Computed values

tetragonal Pt2Ni intermetallic (I41/amd, tetragonal), (0 0 1) surface plane, t_film = 22.8 Å; r2SCAN+rVV10; net spin moment: 0.54 Bohr magnetons per atom
tetragonal lithium barium bismuth antimonide (Li4Ba4BiSb3) (I4mm, tetragonal); SevenNet-0 (machine-learned potential); V/N: 31.4 Å^3/atom
K2HgTe2 (C2/m), (010) surface, 10.6 Å film; PBEsol+D3 (remark: doubtful: it includes the strain energy of another functional's geometry); surface energy σ: 0.22 J/m^2
monoclinic AgBS2 (C2/c, monoclinic), (0 0 1) surface plane, t_film = 6.9 Å; HSEsol; CBM depth below vacuum: 3.66 eV
Ti3TaC2N2 (R-3m), neutral Ti vacancy (next to 6 N), 32-atom cell; r2SCAN+SOC; DOS near EF (about ±0.4 eV): 0.278 states/eV per atom
hexagonal tantalum niobium nitride (TaNbN2) (P-6m2, hexagonal), (11-20) surface plane, t_film = 4.4 Å; MACE-MPA-0 (machine-learned potential); surface energy σ: 2.63 J/m^2
monoclinic In2Ge2O7, Co dopant on an In site (Co_In), 1 in every 6 substituted; HSE06 (remark: doubtful: the run may have ended in a false, metastable or unconverged electronic or spin state); energy of substitution: 1.48 eV
tetragonal rhodium nickel sulfide (Rh5NiS8) (I-4m2, tetragonal), neutral missing S atom (v_S) (next to 4 Rh), 28-atom supercell, referenced to the pure elements; MS-PBEl (remark: doubtful: it includes the strain energy of another functional's geometry); formation energy: 2.34 eV